Computed values

1. rupture of the Si–O bond of the HSQ model compound SiH₂(OH)–OSiH₃ by the HF₂⁻ anion in aqueous media, plus 3 explicit H2O, etchant conc. 1 M, proceeding associatively: DLPNO-CCSD(T)/CBS//B3LYP-D4 plus ωB97M-V/SMD solvation (remark: this method missed its lab check; no saddle was found, so a constrained structure stands in for it) ΔG‡ of the second TS (Si–O scission with H transfer, 25 °C) measured from the separated reactants 42.8 kJ/mol
2. B-O bond cleavage in B(OH)₂-OSi(OH)₃ (a borosilicate glass cluster model) by HF with H₃O⁺ in aqueous solution, microsolvated by 3 additional H2O, c(preassociated etchant) = 1 mol/L, associative path: ωB97M-V/SMD//B3LYP-D4 (remark: this method missed its lab check; in ωB97M-V/SMD it lies below a neighboring minimum, so is no barrier from that side) G_rel of the 2nd TS (H transfer, 25 °C, reference: reactants at infinite separation) 10.0 kJ/mol
3. H₂SO₄ attack on a Si(OSiH₃)₂F-OSiH₃ cluster representing SiO₂ with Si–O bond rupture in aqueous medium, microsolvated by 3 additional H2O, c(preassociated etchant) = 1 mol/L, associative path: LC-ωPBE-D3(BJ)/SMD//B3LYP-D4 (remark: this method missed its lab check; in ωB97M-V/SMD it lies below a neighboring minimum, so is no barrier from that side) G_rel of the 2nd TS (H transfer, 25 °C, reference: reactants at infinite separation) 66.1 kJ/mol, Gibbs free energy of TS3 (Si-O bond cleavage) relative to the separated reactants at 25 °C 73.1 kJ/mol
4. hydrolytic cleavage of the gallium–phosphorus bond of the GaP model compound Ga(OH)₂(H₂O)-PH₂ by H2O in an aqueous medium, hydrolyzed in pure water, 4 more waters included explicitly: r²SCAN-D4/SMD//B3LYP-D4 (remark: this method missed its lab check; in ωB97M-V/SMD it lies below a neighboring minimum, so is no barrier from that side; includes the metal's uptake of water; the metal may hold too few waters) ΔG(isolated reactants → transition state 2) for cleavage of the Ga–P bond at 25 °C -4.5 kJ/mol
5. the aqueous cleavage of the B-O bond of B(OH)2-OSi(OH)3 (a cluster model of borosilicate glass) by HF, 3 further explicit waters, etchant at 1 mol/L, associative path: PBE0-D3(BJ)/SMD//B3LYP-D4 (remark: this method missed its lab check; in ωB97M-V/SMD it lies below a neighboring minimum, so is no barrier from that side) G_rel of the 2nd TS (H transfer, 25 °C, reference: reactants at infinite separation) 26.4 kJ/mol
6. the aqueous cleavage of the Ga-P bond of Ga(OH)2(H2O)-PH2 (a cluster model of GaP) by acid hydrolysis with H3O⁺, 2 further explicit waters, etchant at 1 mol/L, hydrolysis: ωB97M-V/SMD//B3LYP-D4 (remark: this method missed its lab check; in ωB97M-V/SMD it lies below a neighboring minimum, so is no barrier from that side; the vibrations don't confirm a saddle; includes the metal's uptake of water; the metal may hold too few waters) ΔG(isolated reactants → transition state 2) for cleavage of the Ga–P bond at 25 °C -12.7 kJ/mol
7. Si-N bond breaking by H2O (HF-assisted, aqueous, Si3N4 cluster model Si(NH₂)₂(OH)-NHSiH₃), plus 3 explicit H2O, etchant conc. 1 M, proceeding associatively: r²SCAN-D4/SMD//B3LYP-D4 (remark: this method missed its lab check; in ωB97M-V/SMD it lies below a neighboring minimum, so is no barrier from that side) G_rel of the 2nd TS (H transfer, 25 °C, reference: reactants at infinite separation) -9.9 kJ/mol
8. H₃O⁺-assisted hydrolysis of GaCl₂(H₂O)–AsH₂ (a cluster mimicking GaAs) at the Ga–As bond in water, with 3 extra water molecules treated explicitly, 1 mol L⁻¹ etchant, via hydrolysis: PBE0-D3(BJ)/SMD//B3LYP-D4 (remark: this method missed its lab check; in ωB97M-V/SMD it lies below a neighboring minimum, so is no barrier from that side; includes the metal's uptake of water; the metal may hold too few waters) ΔG(isolated reactants → transition state 2) for cleavage of the Ga–As bond at 25 °C 33.8 kJ/mol
9. aqueous Si(OSiH₃)(NH₂)₂-NHSiH₃ + HF + H₃O⁺ reaction (Si–N cleavage, silicon oxynitride cluster model), microsolvated by 3 additional H2O, c(preassociated etchant) = 1 mol/L, associative path: ωB97M-V/SMD//B3LYP-D4 (remark: this method missed its lab check; in ωB97M-V/SMD it lies below a neighboring minimum, so is no barrier from that side) free energy at 25 °C of the second activated complex (2 hydrogen transfers) relative to the sum of the individual reactant free energies -54.9 kJ/mol, G_rel of the 4th TS (H transfer, 25 °C, zero at separated reactants) -79.1 kJ/mol
10. OH⁻ attack with Si–N bond breaking at the Si(OH)₂-NH site of a Si(OH)₂NH(SiH₂NH)₃ ring cluster representing silicon nitride in aqueous medium, plus 3 explicit H2O, etchant conc. 1 M, proceeding associatively: PBE0-D3(BJ)/SMD//B3LYP-D4 (remark: this method missed its lab check; in ωB97M-V/SMD it lies below a neighboring minimum, so is no barrier from that side) G_rel of the 2nd TS (H transfer, 25 °C, reference: reactants at infinite separation) 53.9 kJ/mol, relative Gibbs energy of transition state 3 (Si-N cleavage and 2 H transfers, separated reactants = 0, 25 °C) 57.2 kJ/mol
11. attack of two HF molecules in water that cleaves the Si–O bond of Si(OSiH₃)F₂-OSiH₃ (a molecular model of SiO₂), microsolvated by 3 additional H2O, c(preassociated etchant) = 1 mol/L, associative path: ωB97M-V/C-PCM//B3LYP-D4 (remark: this method missed its lab check; in ωB97M-V/SMD it lies below a neighboring minimum, so is no barrier from that side) free energy at 25 °C of the second activated complex (2 hydrogen transfers) relative to the sum of the individual reactant free energies 49.8 kJ/mol
12. Sn-O bond scission in Sn(OH)₃-OSi(OH)₃ (Sn silicate cluster model) by aqueous HF in the presence of H₃O⁺, 3 additional explicit water molecules, 1 M preassociated etchant, incoming ligand binds to the metal first: LC-ωPBE-D3(BJ)/SMD//B3LYP-D4 (remark: this method missed its lab check; in ωB97M-V/SMD it lies below a neighboring minimum, so is no barrier from that side; includes the metal's uptake of water; the metal may hold too few waters; forms with a further bridge, which can be much lower, were left out) free energy at 25 °C of the second activated complex (2 hydrogen transfers) relative to the sum of the individual reactant free energies -61.1 kJ/mol